Calculated properties

With ωB97M-V//r2SCAN+rVV10, we obtain for the reaction O-H* + InMe2(dmp) → O-InMe(dmp)* + CH4 (first ligand exchange; dmp = 3-dimethylaminopropyl) on hydroxylated β-Ga2O3(010) surface (5.8 terminal OH nm⁻², 5.8 bridging OH nm⁻²) (periodic surface cell, 1.37 nm²) (remark: not checked against measurements) an adsorption energy before reaction (negative if bound) of -1.00 eV and an E_rxn at the most stable site found (separated products vs. separated reactants) of -1.68 eV.
Calculations on H2 adsorbed on Mo(111) with optB88-vdW//rev-vdW-DF2 (remark: the same calculation in rev-vdW-DF2 missed its lab check) yield a binding energy to the surface (negative if bound) of -0.19 eV.
With r2SCAN+rVV10//rev-vdW-DF2, we obtain for the elementary step CH2NH2* + * → CHNH2* + H* on Ru(0001) (remark: the same calculation in rev-vdW-DF2 missed its lab check) an ETS − EIS, with the adsorbed reactant as initial state of 0.31 eV.
With r2SCAN+rVV10, we obtain for InCp adsorbed on hydroxylated α-Al2O3(0001), with 15.3 bridging OH per nm² (adsorbed as the whole molecule, 0.73 per square nanometre) (remark: not checked against measurements) a ΔE_ads (negative means binding) of -0.57 eV.